formula	functional	result
O3c vacancy with one Ge neighbor in ZrO2 under Δμ(O) = −3.9 eV	HSE	optical trap depth of the first electron 3.64 eV; correlation energy (U) -0.556 eV; E_bind 0.580 eV
Sn–VO–Sr complex (threefold O site) in HfO2 at Δμ(O) = −3 eV	VASP (PBEsol, Makov-Payne)	optical trap depth of the first electron 2.76 eV; E_bind 2.60 eV